First-principles data

When the Si_C–Fᵢ pair in 4H-SiC (P6₃mc, #186) (4H polytype, charge +1, on the C site with 4 Si at 1.89 Å, atom: Si with 1 F at 1.64 Å and 3 Si at 2.11 to 2.16 Å, part of the defect) is calculated with r²SCAN ΔSCF (remark: such values missed their lab check; the frozen core may make Si's shifts 10 to 20% too large), the Si 2p core-level binding energy shift relative to the average over Si sites in the perfect crystal is -1.03 eV, the Si 2p initial-state CLS vs. site-averaged Si in the defect-free host is -0.91 eV and the screening contribution to the Si 2p binding-energy shift vs. the silicon site average in the pristine crystal is -0.12 eV.
We ran r²SCAN ΔSCF on HSE06 geometries on a Si atom (bonded to 4 O at 1.56 to 1.81 Å; 3.0 Å from the defect's centre; 4.8 Å into the amorphous SiO2 from the interface at the C face (000-1) of 4H-SiC) at an O vacancy (charge +2; 2.5 Å into the amorphous SiO2 from the interface at the C face (000-1) of 4H-SiC) in a stack of SiO₂ on polar 4H-SiC surfaces (remark: atoms' shifts narrowly missed their lab check; one small model of the interface; atoms move off their sites; the frozen core made Si's shifts 12% too large in test molecules; not converged with the cell's size) and found that its Si 2p CLS vs. the same atom with the defect absent is 2.06 eV.
When a Si atom (bonded to 3 Si at 2.34 to 2.40 Å; 3.5 Å from the defect's centre; 7.6 Å into the Si from the interface) at a Si vacancy (charge -1; spin moment 1 μB; 7.7 Å into the Si from the interface) in a stack of SiO₂/Si(001) (biaxial strain: 1.5%, compressive) is calculated with HSE06 ΔSCF (remark: atoms' shifts narrowly missed their lab check; one small model of the interface; the mean of any spin-split line; the frozen core made Si's shifts 12% too large in test molecules; not converged with the cell's size), the silicon 2p core-electron binding energy relative to its average inside the Si with the defect absent is -0.73 eV.